DFT results

Cd3Y2O6 (space group R3m) / MACE-MPA-0 (machine-learned potential) / min. optical phonon freq. at Γ (imag. as negative): 34.59 1/cm
YLiO2 (yttrium lithium oxide) (space group P63/mmc) / MACE-MPA-0 (machine-learned potential) / min. optical phonon freq. at Γ (imag. as negative): 16.21 1/cm
Rb2CaSnTe4 (rubidium calcium tin telluride) (space group I-42m) / r2SCAN meta-GGA / min. optical phonon freq. at Γ (imag. as negative): 49.42 1/cm
nickeline (NiAs) (space group P63/mmc), -1.5% biaxial strain in the (10-10) plane / PET-OMat-S (machine-learned potential) / min. optical phonon freq. at Γ (imag. as negative): 119.3 1/cm
FeGaSi2 (iron gallium silicide) (space group Cmcm) / SevenNet-0 (machine-learned potential) / min. optical phonon freq. at Γ (imag. as negative): 77.84 1/cm
Ca2NiGe2 (space group C2/m) / MACE-MPA-0 (machine-learned potential) / min. optical phonon freq. at Γ (imag. as negative): 71.64 1/cm
Co4PtNiAl2 intermetallic (space group Cmmm) / MACE-MPA-0 (machine-learned potential) / min. optical phonon freq. at Γ (imag. as negative): 51.97 1/cm
NbCr3Al2C2 (niobium chromium aluminum carbide) (space group P3m1) / HSE06 hybrid DFT / min. optical phonon freq. at Γ (imag. as negative): 103.5 1/cm
Pd4Ni intermetallic (space group I4/mmm) / EAM (force field) / min. optical phonon freq. at Γ (imag. as negative): 82.23 1/cm
Sn3STe2 (space group Cm) / DFT (PBEsol) / min. optical phonon freq. at Γ (imag. as negative): 24.65 1/cm
TaNb2 (space group Fd-3m) / PET-OMat-S (machine-learned potential) / min. optical phonon freq. at Γ (imag. as negative): 107.7 1/cm
UNi2Al3 (space group P6/mmm) / MACE-MPA-0 (machine-learned potential) (remark: not the ground state) / min. optical phonon freq. at Γ (imag. as negative): 113.5 1/cm
MnGaSbS (space group R3m) / PET-OMat-S (machine-learned potential) (remark: not the ground state) / min. optical phonon freq. at Γ (imag. as negative): 48.67 1/cm
Zr4HfMoN6 (zirconium hafnium molybdenum nitride) (space group C2/m) / PET-OMat-S (machine-learned potential) / min. optical phonon freq. at Γ (imag. as negative): 91.67 1/cm
Co3PtCu3 intermetallic (space group Imm2) / EAM (force field) / min. optical phonon freq. at Γ (imag. as negative): 53.38 1/cm
ordered SnSe0.5Te0.5 (space group P4/mmm) / DFT (PBEsol) / min. optical phonon freq. at Γ (imag. as negative): -54.58 1/cm